Simulation summary

* trigonal FeAlF6 (P-31c, No. 163): r²SCAN+U compression modulus 60 GPa
* triclinic MnAl2(PO4)2(OH)2·8H2O (P-1, No. 2): r²SCAN+U compression modulus 59 GPa
* LaAuS2 (Pnnm): r²SCAN+rVV10 compression modulus 55 GPa
* monoclinic Ba4PtAg2 (C2/m, No. 12): r²SCAN compression modulus 20 GPa
* BiInRuO6 (P-31c): r²SCAN compression modulus 113 GPa
* hexagonal Sc6MoSb2 (P-62m, No. 189): r²SCAN compression modulus 77 GPa
* monoclinic Ca3AgZn3 (C2/m, No. 12): r²SCAN compression modulus 42 GPa
* trigonal BaMgO2 (P3121, No. 152): r²SCAN compression modulus 86 GPa
* tetragonal Sr5Au2In (I4/mcm, No. 140): r²SCAN compression modulus 29 GPa
* monoclinic Sr4Mg3Zn2 (C2/m, No. 12): r²SCAN compression modulus 21 GPa
* KNaSO4 (P3m1): r²SCAN compression modulus 40 GPa
* rhombohedral Ba2CaMg9 (R-3m, No. 166): r²SCAN compression modulus 27 GPa
* triclinic CuAuF5 (P-1, No. 2): r²SCAN compression modulus 41 GPa
* rhombohedral CrTi3Te6 (R-3, No. 148): r²SCAN compression modulus 44 GPa
* tetragonal Ti5FeRu4 (P4/mmm, No. 123): r²SCAN compression modulus 212 GPa
* tetragonal Y3Ru2Ga (P4/mmm, No. 123): r²SCAN compression modulus 97 GPa